1. perovskite CaTiO3 with 4 Bi for Ca and 4 Sc for Ti in 8 formula units, one quasi-random cell, stress-free, space group Cc, pseudocubic axes a ≤ b ≤ c: DFT (LDA) (remark: not checked against measurements; the perovskite cell's tilts and polarity may come from its cation order) mean bond angle at the anions that join octahedra 151.4 degrees, largest deviation of a cell angle from 90° 0.4 degrees
2. perovskite CaTiO₃ with Ca partly replaced by 1 La and 1 K in 8 formula units, lowest arrangement found, stress-free, space group R3, pseudocubic axes a ≤ b ≤ c: r2SCAN+rVV10 (remark: not checked against measurements; the perovskite cell's tilts and polarity may come from its cation order) mean bond angle at the anions that join octahedra 157.2 degrees
3. 8-formula-unit CaTiO₃ perovskite supercell with 1 Na substituted for Ca and 1 Nb for Ti, one quasi-random cell, stress-free, space group P1, pseudocubic axes a ≤ b ≤ c: DFT (PBEsol) (remark: not checked against measurements; the perovskite cell's tilts and polarity may come from its cation order) mean bond angle at the anions that join octahedra 153.7 degrees, largest deviation of a cell angle from 90° 1.1 degrees
4. perovskite CaTiO3 with 4 La for Ca and 4 Sc for Ti in 8 formula units, one quasi-random cell, stress-free, space group P1, pseudocubic axes a ≤ b ≤ c: DFT (LDA) (remark: not checked against measurements; the perovskite cell's tilts and polarity may come from its cation order) mean bond angle at the anions that join octahedra 151.7 degrees, largest deviation of a cell angle from 90° 1.0 degrees